Calculated properties

Formula  Symmetry  Case  Functional  Remark  max. PE over trajectory frames (perfect lattice taken as zero) [eV]
Si  Fd-3m  recoiling Si atom, bonded to 4 Si, 144-atom cell at 0 K, kicked about 3° off [221], 19° from pointing at a bonded neighbour, on a line that passes 0.8 Å from the Si atom 2.2 Å ahead, one trajectory after a recoil of 15.7 eV  RPBE on r2SCAN geometries  not checked against measurements  12.31